We ran r2SCAN-D4//ωB97X-D3(BJ) on the gas-phase ligand exchange RuOF4 + SiH3N(CH3)2 → RuO(N(CH3)2)F3 + SiH3F (remark: not checked against measurements) and found that its ΔH‡(298 K) relative to separated reactants on the singlet surface is -103.6 kJ mol⁻¹.
When the gas-phase reaction Hf(NHEt)(NMe2)3 → HfH(NMe2)3 + HN=CHMe is calculated with r2SCAN-D4//PBE0-D3(BJ) (remark: not checked against measurements; the saddle lies below the separated products), the Δ‡H at 298 K (one step) is 154.3 kJ mol⁻¹.
We ran r2SCAN-D4//ωB97X-D3(BJ) on the gas-phase addition reaction of MoOCl4 with HI giving Mo(OH)Cl4I (remark: not checked against measurements) and found that its ΔH‡(298 K) relative to separated reactants on the singlet surface is 87.0 kJ mol⁻¹.
We ran ωB97M-V//ωB97X-D3(BJ) on the gas-phase reaction MoCl5 + Si(NH2)(OSiH3)3 → Mo(NHSi(OSiH3)3)Cl4 + HCl (second reactant: a molecular model of an amino group on oxide; surface modeled: silicon oxynitride) (remark: not checked against measurements) and found that its activation enthalpy ΔH‡ at 298 K for the doublet pathway from isolated reactants is 5.4 kJ mol⁻¹.